Computed values

At the r2SCAN level, PtLaCa (P4/mmm, tetragonal) shows a shear modulus of 21 GPa and a Young's modulus of 55 GPa.

According to r2SCAN, Co2Mn3 (R-3m, rhombohedral) has a shear modulus of 79 GPa and a Young's modulus of 196 GPa.

At the r2SCAN level, monoclinic sodium antimony disulfide shows a shear modulus of 16 GPa and a Young's modulus of 40 GPa.

According to r2SCAN, KMo3Te3 (P63/m) has a shear modulus of 19 GPa and a Young's modulus of 46 GPa.